r2SCAN predicts that Ru₇C (space group R3̄m) has a ΔH_f of 0.09 eV/atom.

r2SCAN gives SnAlCoFe₇ (space group R3m) a shear modulus μ of 55 GPa and a Young's modulus of elasticity of 146 GPa.

r2SCAN+rVV10 predicts that Zn₂TeSe (space group I4̄2d) has a shear modulus μ of 27 GPa and a Young's modulus of elasticity of 71 GPa.

r2SCAN+DMFT at 600 K with a fixed double counting predicts that Rh₅Ni₂LaB₂ (space group Cmmm) (double counting: fixed, bands: r2scan, kelvin: 600) has a spectral weight on magnetic ions normalised to the total at the poorer edge of the DMFT energy gap, assigned 0 if there is no gap or a broad band sets it of 0.00 %.